Nb5Co4P4 (I4/m); r2SCAN meta-GGA; mean Bader basin volume V_Bader of Nb: 13.8 Å3; mean Bader basin volume V_Bader of Co: 10.4 Å3; mean Bader basin volume V_Bader of P: 15.3 Å3
ordered CoAs0.5P0.5 (P21/m, monoclinic); r2SCAN meta-GGA; mean Bader basin volume V_Bader of Co: 10.0 Å3; mean Bader basin volume V_Bader of As: 15.6 Å3; mean Bader basin volume V_Bader of P: 13.7 Å3
GdCrBr6 (C2, monoclinic); r2SCAN+U+rVV10; mean Bader basin volume V_Bader of Gd: 16.9 Å3; mean Bader basin volume V_Bader of Cr: 10.2 Å3; mean Bader basin volume V_Bader of Br: 36.3 Å3
Hf2ZrFeIr2Al3 (Cm, monoclinic); r2SCAN meta-GGA; mean Bader basin volume V_Bader of Hf: 13.5 Å3; mean Bader basin volume V_Bader of Zr: 13.5 Å3; mean Bader basin volume V_Bader of Fe: 24.8 Å3; mean Bader basin volume V_Bader of Ir: 28.3 Å3; mean Bader basin volume V_Bader of Al: 9.5 Å3
Li3Ce2USe6 (C2/m, monoclinic); r2SCAN meta-GGA; mean Bader basin volume V_Bader of Li: 4.3 Å3; mean Bader basin volume V_Bader of Ce: 21.1 Å3; mean Bader basin volume V_Bader of U: 22.2 Å3; mean Bader basin volume V_Bader of Se: 37.6 Å3
ordered Ba0.25Sr0.75SnO3 (Pm, monoclinic); r2SCAN meta-GGA; mean Bader basin volume V_Bader of Ba: 21.0 Å3; mean Bader basin volume V_Bader of Sr: 16.3 Å3; mean Bader basin volume V_Bader of Sn: 9.5 Å3; mean Bader basin volume V_Bader of O: 13.5 Å3
MnSeO3 (P21/c, monoclinic); r2SCAN+U; mean Bader basin volume V_Bader of Mn: 10.7 Å3; mean Bader basin volume V_Bader of Se: 16.6 Å3; mean Bader basin volume V_Bader of O: 15.0 Å3
C7H5F2NO2 (P212121); r2SCAN+rVV10; mean Bader basin volume V_Bader of C: 9.5 Å3; mean Bader basin volume V_Bader of H: 4.4 Å3; mean Bader basin volume V_Bader of O: 15.2 Å3; mean Bader basin volume V_Bader of N: 11.8 Å3; mean Bader basin volume V_Bader of F: 16.1 Å3